Computed values

AlAs/GaAs(001) heterojunction with an interfacial Te_As defect, at a coverage of 1.56 × 10¹⁴ atoms cm⁻² | HSE06 hybrid DFT | substitutional impurity energy on the arsenic site in the bulk region of GaAs, referenced to the principal interface site: -0.02 eV | site energy for As-site substitution in the third atomic plane of GaAs (referenced to the main interfacial site): 0.00 eV | energy with respect to the main interfacial site when replacing arsenic in the first atomic layer of GaAs: 0.01 eV | substitutional impurity energy on the arsenic site in the bulk region of AlAs, referenced to the principal interface site: -0.03 eV
O as an interstitial at the interface of C49-TiSi2(010) on Si0.5Ge0.5(001), 1.62×10¹⁴ per cm² | HSE06 hybrid DFT (remark: another sort of site lies lower; an idealized interface; the same calculation in r2SCAN failed its lab check) | E_rel of an interstitial in the Si0.5Ge0.5 interior vs. the main interface site: 0.27 eV | interfacial interstitial energy relative to the main interface site: 0.00 eV | interstitial site energy inside C49-TiSi2, referenced to the main interface site: 2.64 eV
interfacial Zn occupying Al or Ga lattice sites in the Al0.25Ga0.75As/GaAs(001) heterostructure, at a coverage of 1.56 × 10¹⁴ atoms cm⁻² | r2SCAN meta-GGA | substitutional impurity energy on the gallium site in the bulk region of Al0.25Ga0.75As, referenced to the principal interface site: 0.06 eV | substitutional impurity energy on the aluminum site in the bulk region of Al0.25Ga0.75As, referenced to the principal interface site: 0.05 eV
substitutional In on Ge or Si sites at the Si/Si0.75Ge0.25(001) heterointerface, at a coverage of 1.66 × 10¹⁴ atoms cm⁻² | r2SCAN meta-GGA (remark: the alloy is an ordered stand-in) | substitutional impurity energy on the silicon site in the bulk region of Si0.75Ge0.25, referenced to the principal interface site: 0.03 eV | substitutional impurity energy on the germanium site in the bulk region of Si0.75Ge0.25, referenced to the principal interface site: 0.05 eV | energy at the Si site in the sixth atomic layer of Si0.75Ge0.25 relative to the main interface site: -0.03 eV | site energy for Ge-site substitution in the third atomic plane of Si0.75Ge0.25 (referenced to the main interfacial site): 0.05 eV | site energy for Si-site substitution in the third atomic plane of Si0.75Ge0.25 (referenced to the main interfacial site): 0.00 eV | energy at the Si site in the second atomic layer of Si0.75Ge0.25 relative to the main interface site: 0.01 eV
interfacial As occupying Ge or Si lattice sites in the SiO2/Si0.75Ge0.25(001) heterostructure, at a coverage of 1.66 × 10¹⁴ atoms cm⁻² | HSE06 hybrid DFT (remark: a nearly equal site gives another shift; energies inside the oxide are probably several eV too high; an idealized interface; this method failed its lab check) | substitutional impurity energy on the germanium site in the bulk region of Si0.75Ge0.25, referenced to the principal interface site: -0.11 eV | energy at the Si site in the second atomic layer of Si0.75Ge0.25 relative to the main interface site: 0.05 eV | energy at the Ge site in the second atomic layer of Si0.75Ge0.25 relative to the main interface site: 0.00 eV | substitutional impurity energy on the silicon site in the bulk region of SiO2, referenced to the principal interface site: 6.16 eV
substitutional As on the Ge/Si site at the NiSi0.5Ge0.5(10-1)/Si0.5Ge0.5(111) interface, at a coverage of 1.88 × 10¹⁴ atoms cm⁻² | r2SCAN meta-GGA (remark: an idealized interface; this method failed its lab check) | substitutional impurity energy on the silicon site in the bulk region of Si0.5Ge0.5, referenced to the principal interface site: 1.19 eV | substitutional impurity energy on the germanium site in the bulk region of Si0.5Ge0.5, referenced to the principal interface site: 1.11 eV | energy at the Ge site in the sixth atomic layer of Si0.5Ge0.5 relative to the main interface site: 1.06 eV | site energy for Si-site substitution in the third atomic plane of Si0.5Ge0.5 (referenced to the main interfacial site): 0.96 eV | energy with respect to the main interfacial site when replacing germanium in the first atomic layer of Si0.5Ge0.5: 0.58 eV | energy with respect to the main interfacial site when replacing germanium in the first atomic layer of NiSi0.5Ge0.5: 0.00 eV
boron replacing silicon at the interface between TiSi(101) and Si(001), at a coverage of 1.69 × 10¹⁴ atoms cm⁻² | r2SCAN meta-GGA (remark: a lone dopant may differ; an idealized interface; this method failed its lab check) | energy difference ΔE for Si-site substitution in bulk-like Si, measured from the main interface site: 0.70 eV | E(Si site, 7th Si atomic layer) − E(main interface site): 0.59 eV | energy at the substitutional site in the third Si atomic layer relative to the main interface site: 0.36 eV | relative energy (Si site in the 2nd Si atomic layer vs. main interface site): 0.18 eV | relative energy E_rel on a lattice site in the 1st atomic plane of Si (main interface site taken as zero): 0.00 eV | energy at the Si site in the second atomic layer of TiSi relative to the main interface site: 0.27 eV
interfacial Mn occupying Al or Ga lattice sites in the AlAs/GaAs(001) heterostructure, at a coverage of 1.56 × 10¹⁴ atoms cm⁻² | r2SCAN meta-GGA | substitutional impurity energy on the gallium site in the bulk region of GaAs, referenced to the principal interface site: -0.03 eV | energy on the Ga site in the eighth atomic layer of GaAs relative to the main interface site: -0.02 eV | energy on the Ga site in the fourth atomic layer of GaAs relative to the main interface site: 0.00 eV | energy at the Ga site in the second atomic layer of GaAs relative to the main interface site: 0.01 eV | energy with respect to the main interfacial site when replacing aluminum in the first atomic layer of AlAs: 0.03 eV | substitutional impurity energy on the aluminum site in the bulk region of AlAs, referenced to the principal interface site: 0.09 eV
Co impurity at the W site of the WSi2(110)/Si(001) heterointerface, at a coverage of 1.12 × 10¹⁴ atoms cm⁻² | HSE06 hybrid DFT (remark: another sort of site lies lower; an idealized interface; the same calculation in r2SCAN failed its lab check) | interfacial interstitial energy relative to the main interface site: -0.36 eV | energy at the W site in the second atomic layer of WSi2 relative to the main interface site: 0.00 eV
Sb in place of Si at the interface of Ti5Si3(0001) on Si(111), 1.95×10¹⁴ per cm² | r2SCAN meta-GGA (remark: the contact is strongly strained; a lone dopant may differ; an idealized interface; this method failed its lab check) | substitutional impurity energy on the silicon site in the bulk region of Ti5Si3, referenced to the principal interface site: 0.42 eV
H_i at the NiSi0.5Ge0.5(10-1)/Si0.5Ge0.5(111) interface, at a coverage of 1.88 × 10¹⁴ atoms cm⁻² | r2SCAN meta-GGA (remark: an idealized interface; this method failed its lab check) | E_rel of an interstitial in the Si0.5Ge0.5 interior vs. the main interface site: 1.54 eV | interfacial interstitial energy relative to the main interface site: 0.00 eV | energy with respect to the main interfacial site when replacing germanium in the first atomic layer of NiSi0.5Ge0.5: -0.09 eV | E_rel of an interstitial in the NiSi0.5Ge0.5 interior vs. the main interface site: 0.71 eV
Ge occupying the Si site at the SiO2/Si(111) boundary, graded model, at a coverage of 1.95 × 10¹⁴ atoms cm⁻² | r2SCAN meta-GGA (remark: energies inside the oxide are probably several eV too high; an idealized interface; this method failed its lab check) | substitutional impurity energy on the oxygen site in the bulk region of SiO2, referenced to the principal interface site: 2.80 eV
In in place of Si at the interface of Al(001) on Si(001), 1.69×10¹⁴ per cm² | r2SCAN meta-GGA (remark: another sort of site lies lower; the contact is strongly strained; a lone dopant may differ; an idealized interface; this method failed its lab check) | energy difference ΔE for Si-site substitution in bulk-like Si, measured from the main interface site: 0.99 eV | energy change on moving the solute from the main interface site to a substitutional site in the 6th Si atomic layer: 0.98 eV | energy at the substitutional site in the third Si atomic layer relative to the main interface site: 0.70 eV | relative energy (Si site in the 2nd Si atomic layer vs. main interface site): 0.59 eV | relative energy E_rel on a lattice site in the 1st atomic plane of Si (main interface site taken as zero): 0.00 eV | relative energy E_rel on a lattice site in the 1st atomic plane of Al (main interface site taken as zero): -0.37 eV
K interstitial at the 4H-SiC(0001)/SiO2 interface, at a coverage of 1.74 × 10¹⁴ atoms cm⁻² | r2SCAN meta-GGA (remark: energies inside the insulator are largely the cost of charging the slab; a lone dopant may differ; an idealized interface; this method failed its lab check) | ΔE of the interstitial in bulk 4H-SiC, referenced to the main interface site: 11.89 eV | interfacial interstitial energy relative to the main interface site: 0.00 eV | E_rel of an interstitial in the SiO2 interior vs. the main interface site: -1.81 eV
interstitial fluorine segregated at the TiSi(101)/Si(001) interface, at a coverage of 1.69 × 10¹⁴ atoms cm⁻² | HSE06 hybrid DFT (remark: another sort of site lies lower; an idealized interface; the same calculation in r2SCAN failed its lab check) | energy of an interstitial in Si away from the interface, relative to the main interface site: 1.36 eV | interfacial interstitial energy relative to the main interface site: 0.00 eV | E_rel of an interstitial in the TiSi interior vs. the main interface site: 2.12 eV
interfacial C occupying As or P lattice sites in the In0.5Al0.5As/InP(001) heterostructure, at a coverage of 1.43 × 10¹⁴ atoms cm⁻² | r2SCAN meta-GGA | substitutional impurity energy on the phosphorus site in the bulk region of InP, referenced to the principal interface site: 0.28 eV | energy at the P site in the sixth atomic layer of InP relative to the main interface site: 0.27 eV | energy on the P site in the fourth atomic layer of InP relative to the main interface site: 0.25 eV | energy at the P site in the second atomic layer of InP relative to the main interface site: 0.23 eV | energy with respect to the main interfacial site when replacing arsenic in the first atomic layer of In0.5Al0.5As: 0.00 eV | substitutional impurity energy on the arsenic site in the bulk region of In0.5Al0.5As, referenced to the principal interface site: -0.18 eV
Ga in place of Ge at the interface of NiGe(101) on Ge(111), 1.79×10¹⁴ per cm² | r2SCAN meta-GGA (remark: an idealized interface; this method failed its lab check) | energy difference ΔE for Ge-site substitution in bulk-like Ge, measured from the main interface site: 0.67 eV | energy change on moving the solute from the main interface site to a substitutional site in the 6th Ge atomic layer: 0.62 eV | energy at the substitutional site in the third Ge atomic layer relative to the main interface site: 0.53 eV | relative energy E_rel on a lattice site in the 1st atomic plane of Ge (main interface site taken as zero): 0.35 eV | energy with respect to the main interfacial site when replacing germanium in the first atomic layer of NiGe: 0.00 eV | energy at the Ge site in the second atomic layer of NiGe relative to the main interface site: 0.15 eV
Sb substituting for As at the Al(001)/GaAs(001) interface, As-terminated, at a coverage of 1.56 × 10¹⁴ atoms cm⁻² | r2SCAN meta-GGA (remark: an idealized interface; this method failed its lab check on Si and Ge) | substitutional impurity energy on the arsenic site in the bulk region of GaAs, referenced to the principal interface site: 0.06 eV | energy at the As site in the seventh atomic layer of GaAs relative to the main interface site: 0.06 eV | site energy for As-site substitution in the third atomic plane of GaAs (referenced to the main interfacial site): 0.05 eV | energy with respect to the main interfacial site when replacing arsenic in the first atomic layer of GaAs: 0.00 eV
InAs/GaSb(001) heterojunction with an interfacial N_Sb defect, at a coverage of 1.33 × 10¹⁴ atoms cm⁻² | r2SCAN meta-GGA | substitutional impurity energy on the antimony site in the bulk region of GaSb, referenced to the principal interface site: 0.32 eV | energy at the Sb site in the seventh atomic layer of GaSb relative to the main interface site: 0.33 eV | site energy for Sb-site substitution in the third atomic plane of GaSb (referenced to the main interfacial site): 0.35 eV | energy with respect to the main interfacial site when replacing antimony in the first atomic layer of GaSb: 0.00 eV
K interstitial at the abrupt Si(001)/SiO2 interface, at a coverage of 1.69 × 10¹⁴ atoms cm⁻² | r2SCAN meta-GGA (remark: energies inside the insulator are largely the cost of charging the slab; a lone dopant may differ; an idealized interface; this method failed its lab check) | energy of an interstitial in Si away from the interface, relative to the main interface site: 4.60 eV | interfacial interstitial energy relative to the main interface site: 0.00 eV | E_rel of an interstitial in the SiO2 interior vs. the main interface site: 0.14 eV
C_Si at the abrupt SiO2/Si(110) interface, at a coverage of 1.59 × 10¹⁴ atoms cm⁻² | HSE06 hybrid DFT (remark: energies inside the oxide are probably several eV too high; an idealized interface; this method failed its lab check) | energy difference ΔE for Si-site substitution in bulk-like Si, measured from the main interface site: 0.31 eV | relative energy (Si site in the 2nd Si atomic layer vs. main interface site): 0.00 eV | substitutional impurity energy on the silicon site in the bulk region of SiO2, referenced to the principal interface site: 5.17 eV
P in place of Si at the interface of TaSi2(10-10) on Si(001), 1.12×10¹⁴ per cm² | HSE06 hybrid DFT (remark: the contact is strongly strained; an idealized interface; the same calculation in r2SCAN failed its lab check) | energy difference ΔE for Si-site substitution in bulk-like Si, measured from the main interface site: 1.06 eV | energy at the substitutional site in the third Si atomic layer relative to the main interface site: 0.53 eV | energy with respect to the main interfacial site when replacing silicon in the first atomic layer of TaSi2: 0.00 eV | substitutional impurity energy on the silicon site in the bulk region of TaSi2, referenced to the principal interface site: 0.53 eV
As substituting for Si at the SiO2/4H-SiC(0001) interface, at a coverage of 1.74 × 10¹⁴ atoms cm⁻² | r2SCAN meta-GGA (remark: energies inside the oxide are probably several eV too high; an idealized interface; this method failed its lab check) | energy difference between the impurity substituting for Si in the 4H-SiC bulk region and the impurity at the main interface site (bulk minus interface): -0.02 eV | relative energy of the substitutional impurity on the Si site in the 5th atomic layer of 4H-SiC (main interface site = 0): -0.03 eV | E(Si site, 3rd atomic layer of 4H-SiC) − E(main interface site): 0.00 eV | Si-substitutional impurity energy in the first 4H-SiC atomic layer at the interface, with the main interface site as zero: 0.13 eV | substitutional impurity energy on the silicon site in the bulk region of SiO2, referenced to the principal interface site: 3.15 eV
H as an interstitial at the interface of GaAs on Ge(001), 1.55×10¹⁴ per cm² | HSE06 hybrid DFT (remark: another sort of site lies lower) | energy of an interstitial in Ge away from the interface, relative to the main interface site: 0.13 eV | interfacial interstitial energy relative to the main interface site: 0.00 eV | E_rel of an interstitial in the GaAs interior vs. the main interface site: 0.45 eV
phosphorus replacing silicon at the interface between NiSi(010) and Si(001), at a coverage of 1.69 × 10¹⁴ atoms cm⁻² | r2SCAN meta-GGA (remark: an idealized interface; this method failed its lab check) | energy at the Si site in the second atomic layer of NiSi relative to the main interface site: 0.20 eV | substitutional impurity energy on the silicon site in the bulk region of NiSi, referenced to the principal interface site: 0.60 eV
Sc substituting for Al, Ga or In at the In0.5Al0.5As/In0.5Ga0.5As(001) interface, at a coverage of 1.44 × 10¹⁴ atoms cm⁻² | r2SCAN meta-GGA | substitutional impurity energy on the gallium site in the bulk region of In0.5Ga0.5As, referenced to the principal interface site: 0.02 eV | energy on the Ga site in the eighth atomic layer of In0.5Ga0.5As relative to the main interface site: 0.02 eV | energy on the Ga site in the fourth atomic layer of In0.5Ga0.5As relative to the main interface site: 0.03 eV | energy at the Ga site in the second atomic layer of In0.5Ga0.5As relative to the main interface site: 0.00 eV | energy with respect to the main interfacial site when replacing indium in the first atomic layer of In0.5Al0.5As: 0.13 eV | energy with respect to the main interfacial site when replacing aluminum in the first atomic layer of In0.5Al0.5As: 0.04 eV
B substituting for Si at the C49-TiSi2(131)/Si(111) interface, at a coverage of 1.3 × 10¹⁴ atoms cm⁻² | HSE06 hybrid DFT (remark: another sort of site lies lower; an idealized interface; the same calculation in r2SCAN failed its lab check) | energy difference ΔE for Si-site substitution in bulk-like Si, measured from the main interface site: 0.74 eV | energy at the substitutional site in the third Si atomic layer relative to the main interface site: 0.41 eV | interfacial interstitial energy relative to the main interface site: -0.23 eV | substitutional impurity energy on the Si site in the second atomic layer of C49-TiSi2, relative to the main interface site: 0.00 eV | ΔE(X_Si, bulk C49-TiSi2), referenced to the main interface site: 0.02 eV
SiO2/Si0.5Ge0.5(001) heterojunction with an interfacial F interstitial, at a coverage of 1.62 × 10¹⁴ atoms cm⁻² | HSE06 hybrid DFT (remark: another sort of site lies lower; energies inside the insulator are largely the cost of charging the slab; a lone dopant may differ; an idealized interface; this method failed its lab check) | E_rel of an interstitial in the Si0.5Ge0.5 interior vs. the main interface site: 1.65 eV | interfacial interstitial energy relative to the main interface site: 0.00 eV | site preference energy for O substitution in the interface, measured from the main interface site: -0.30 eV
Ga_Si substitutional impurity at the CoSi2(111)∥Si(111) interface, type-A orientation, at a coverage of 1.95 × 10¹⁴ atoms cm⁻² | r2SCAN meta-GGA (remark: the contact is strongly strained; an idealized interface; this method failed its lab check) | energy difference ΔE for Si-site substitution in bulk-like Si, measured from the main interface site: 0.72 eV | energy change on moving the solute from the main interface site to a substitutional site in the 6th Si atomic layer: 0.63 eV | energy at the substitutional site in the third Si atomic layer relative to the main interface site: 0.36 eV | relative energy (Si site in the 2nd Si atomic layer vs. main interface site): 0.00 eV | relative energy E_rel on a lattice site in the 1st atomic plane of Si (main interface site taken as zero): 0.02 eV | energy with respect to the main interfacial site when replacing silicon in the first atomic layer of CoSi2: 0.11 eV